| Compound | Space group | Method | Result |
|---|---|---|---|
| Lu3O | P6_322, No. 182 | DFT (PBEsol) | elastic stiffness c33 144.4 GPa; elastic stiffness c44 51.26 GPa; VRH Poisson's ratio 0.245; polycrystalline longitudinal elastic wave velocity vl 3.604 km s⁻¹; isotropic aggregate VS 2.095 km s⁻¹; elastic-constant Debye temperature TD 253.8 K |
| RhNi3Al4 | P4/mmm, No. 123 | r2SCAN meta-GGA | elastic stiffness c33 242.3 GPa; elastic stiffness c44 129.4 GPa; VRH Poisson's ratio 0.317 |